crystal  symmetry  theory  N(E) within ~0.2 eV of EF [states/eV per atom]
YAlSi  Cmcm  PBEsol  0.281